According to DFT-HSE06, orthorhombic CaMnO4Sn [Pmc21] has a calculated bandgap energy of 3.13 eV. At the r²SCAN+rVV10 level, orthorhombic FHHgO [P212121] shows a calculated bandgap energy of 1.60 eV.